- pristine Cu(111) against a methylated amorphous SiO$_{2}$ model of SiOCH bearing 2.8 Si-CH$_{3}$ and 1.4 OH groups per nm², initial uptake of RuO4 after the inhibitor methanesulfonic acid (100 Pa; a layer with a one-molecule gap in each cell wherever it stays, which leaves SiOCH with none), precursor partial pressure 10 Pa: transition-state theory on optB88-vdW//r²SCAN+rVV10 (no better than guessing on published processes) (remark: r2SCAN+rVV10 missed its lab check on sticking probabilities; first steps on ideal surfaces, not a film's selectivity; one patch of a glass that a learned potential made; the limits are for a further step that takes 1 s or no time; the slab may have a lower form; this approach missed its lab check on selectivity; uptake on Cu(111) is rough; uptake on SiOCH may be too low) lower bound on log10(r$_{uptake}$ on Cu(111) / r$_{uptake}$ on SiOCH) at 250 °C -2.2, upper bound for the uptake rate on Cu(111) relative to that on SiOCH, as log10, at 250 °C 10.5